First-principles data

Calculations on MnNi2Cu (space group I4/mmm) with r²SCAN yield an enthalpy of formation of -0.1 eV/atom.
With r2SCAN+rVV10, we obtain for NiInHfTe3 (space group P21/m) an enthalpy of formation of -0.5 eV/atom.
Calculations on CaMg5 (space group F-43m) with r²SCAN yield an enthalpy of formation of 0.0 eV/atom.
With r2SCAN+rVV10, we obtain for Cs2YUSe4 (space group P2/m) an enthalpy of formation of -1.8 eV/atom.
Calculations on K2U2ZrSe6 (space group C2/m) with r2SCAN+rVV10 yield an enthalpy of formation of -1.6 eV/atom.
Calculations on Na3Y2ScTe6 (space group C2/m) with r2SCAN+rVV10 yield an enthalpy of formation of -1.5 eV/atom.
Calculations on MgNiAl (space group Imma) with r²SCAN yield an enthalpy of formation of -0.4 eV/atom.
With r²SCAN, we obtain for La3Rh2Si3 (space group Cmcm) an enthalpy of formation of -0.9 eV/atom.